crystal & system & theory & remark & isotropic ²⁷Al hyperfine coupling a [MHz] & axial ²⁷Al hyperfine coupling b (A∥ = a + 2b) [MHz] \\
\hline
corundum (Al$_2$O$_3$) & La$_\text{Al}$-La$_\text{Al}$, charge -1, spin 1/2, about C1 symmetry, nucleus: Al with 6 O at 1.79 to 2.08 Å, 2.98 Å from the atom with the most spin & DFT-HSE06 & the isotropic part lacks core polarization & 23.4 & 3.45 \\
2H-AlN & Ca$_\text{Al}$-Mg$_\text{Al}$, charge -1, spin 1/2, about Cs symmetry, nucleus: Al with 4 N at 1.88 to 1.90 Å, 3.22 Å from the atom with the most spin & r2SCAN on HSE06 geometries & the isotropic part lacks core polarization & 1.12 & 0.67 \\